DFT results

[DD-r2SCAN] C (Fd-3m), vanadium (V, which isn't a vacancy) on C's site, net spin 1 μB at charge 0 and 2 μB at charge -1: generalized coordinate change ΔQ, charge states 0/-1 = 0.24 amu^½ Å, max. atomic displacement, 0/-1 = 0.02 Å
[r2SCAN molecular dynamics] AlF3, recoiling F atom, α-AlF3 structure, PKA bonded to 2 Al, 176-atom cell, T = 0 K, PKA direction [-0.74 -0.26 1 0.58], 97° off the closest bond direction, path passing 0.1 Å from the F atom 2.9 Å downstream (remark: not checked against measurements): threshold displacement energy for any permanent damage = 23.7 eV, Ed (Frenkel defect, not necessarily of the primary knock-on atom) = 23.7 eV